Calculated properties

When K3NaS2 (space group P-4m2) is calculated with PBEsol, the polycrystalline shear modulus in the Voigt-Reuss-Hill approximation is 8.67 GPa, the Young's modulus (Voigt–Reuss–Hill average) is 22.95 GPa, the elastic stiffness coefficient c11 is 33.99 GPa, the elastic stiffness coefficient c12 is 18.67 GPa and the elastic stiffness coefficient c13 is 12.79 GPa.

When tetragonal Ca2TeO (space group P4/mmm, #123) is calculated with PBEsol, the polycrystalline shear modulus in the Voigt-Reuss-Hill approximation is 34.56 GPa, the Young's modulus (Voigt–Reuss–Hill average) is 85.00 GPa, the highest phonon frequency at q = 0 for the cell used in the calculation is 311.4 cm-1, the Voigt-Reuss-Hill Poisson ratio ν_VRH is 0.230, the isotropic aggregate V_P is 5.041 km/s and the S-wave velocity of the polycrystalline material is 2.987 km/s.

When AuAg2Zn (space group P4/mmm) is calculated with PET-OMat-S (machine-learned potential), the polycrystalline shear modulus in the Voigt-Reuss-Hill approximation is 23.33 GPa, the Young's modulus (Voigt–Reuss–Hill average) is 64.87 GPa, the elastic stiffness coefficient c11 is 116.2 GPa, the elastic stiffness coefficient c12 is 96.16 GPa, the elastic stiffness coefficient c13 is 87.01 GPa and the elastic stiffness coefficient c33 is 116.6 GPa.

When RbSnSb (space group P3m1) is calculated with PET-OMAD-S (machine-learned potential), the polycrystalline shear modulus in the Voigt-Reuss-Hill approximation is 11.61 GPa, the Young's modulus (Voigt–Reuss–Hill average) is 30.23 GPa, the elastic stiffness coefficient c11 is 44.97 GPa, the elastic stiffness coefficient c12 is 21.03 GPa, the elastic stiffness coefficient c13 is 16.41 GPa and the elastic stiffness coefficient c33 is 34.20 GPa.

We ran SevenNet-l3i5 (machine-learned potential) on Zr4CuPd3Al4 (space group P2/m) and found that its polycrystalline shear modulus in the Voigt-Reuss-Hill approximation is 51.87 GPa, its Young's modulus (Voigt–Reuss–Hill average) is 137.3 GPa, its highest phonon frequency at q = 0 for the cell used in the calculation is 429.4 cm-1, its ΔE_mix vs. Imma ZrCuAl and Imma ZrPdAl is -4.568 meV per atom, its Voigt-Reuss-Hill Poisson ratio ν_VRH is 0.324 and its isotropic aggregate V_P is 5.377 km/s.

We ran PBEsol on monoclinic Pb4Se2STe (space group Cm, #8) and found that its polycrystalline shear modulus in the Voigt-Reuss-Hill approximation is 29.02 GPa, its Young's modulus (Voigt–Reuss–Hill average) is 73.41 GPa, its highest phonon frequency at q = 0 for the cell used in the calculation is 172.5 cm-1, its ΔE_mix vs. C2/m Pb4S3Te and C2/m Pb4Se3Te is 0.475 meV per atom, its Voigt-Reuss-Hill Poisson ratio ν_VRH is 0.265 and its isotropic aggregate V_P is 3.317 km/s.

We ran PBEsol on hexagonal NiHfC (space group P-62m, #189) and found that its polycrystalline shear modulus in the Voigt-Reuss-Hill approximation is 111.3 GPa, its Young's modulus (Voigt–Reuss–Hill average) is 291.9 GPa, its elastic stiffness coefficient c11 is 375.4 GPa, its elastic stiffness coefficient c12 is 200.4 GPa, its elastic stiffness coefficient c13 is 187.4 GPa and its elastic stiffness coefficient c33 is 414.3 GPa.

We ran MACE-MPA-0 (machine-learned potential) on orthorhombic PtSrO3 (space group Cmcm, #63) and found that its polycrystalline shear modulus in the Voigt-Reuss-Hill approximation is 58.20 GPa, its Young's modulus (Voigt–Reuss–Hill average) is 151.7 GPa, its Voigt-Reuss-Hill Poisson ratio ν_VRH is 0.303, its isotropic aggregate V_P is 4.911 km/s, its S-wave velocity of the polycrystalline material is 2.609 km/s and its Debye temperature Θ_D from the average sound velocity is 370.6 K.

When tetragonal AgAuBaGe2 (space group I-4m2, #119) is calculated with PET-OMat-S (machine-learned potential), the polycrystalline shear modulus in the Voigt-Reuss-Hill approximation is 27.87 GPa, the Young's modulus (Voigt–Reuss–Hill average) is 72.26 GPa, the elastic stiffness coefficient c11 is 96.68 GPa, the elastic stiffness coefficient c12 is 28.09 GPa, the elastic stiffness coefficient c13 is 49.33 GPa and the elastic stiffness coefficient c33 is 86.06 GPa.

We ran PET-OMat-S (machine-learned potential) on trigonal TiTlLiF6 (space group P312, #149) and found that its polycrystalline shear modulus in the Voigt-Reuss-Hill approximation is 10.76 GPa, its Young's modulus (Voigt–Reuss–Hill average) is 28.43 GPa, its elastic stiffness coefficient c11 is 46.24 GPa, its elastic stiffness coefficient c12 is 21.17 GPa, its elastic stiffness coefficient c13 is 17.16 GPa and its elastic stiffness coefficient c33 is 37.12 GPa.

When tetragonal Mg2CuPd (space group P4/mmm, #123) is calculated with PET-OMAD-S (machine-learned potential), the polycrystalline shear modulus in the Voigt-Reuss-Hill approximation is 30.15 GPa, the Young's modulus (Voigt–Reuss–Hill average) is 80.80 GPa, the elastic stiffness coefficient c11 is 146.8 GPa, the elastic stiffness coefficient c12 is 26.57 GPa, the elastic stiffness coefficient c13 is 78.27 GPa and the elastic stiffness coefficient c33 is 97.80 GPa.

We ran PET-OMat-S (machine-learned potential) on hexagonal PdIr (space group P-6m2, #187) and found that its polycrystalline shear modulus in the Voigt-Reuss-Hill approximation is 77.92 GPa, its Young's modulus (Voigt–Reuss–Hill average) is 210.8 GPa, its elastic stiffness coefficient c11 is 407.7 GPa, its elastic stiffness coefficient c12 is 194.8 GPa, its elastic stiffness coefficient c13 is 157.9 GPa and its elastic stiffness coefficient c33 is 333.6 GPa.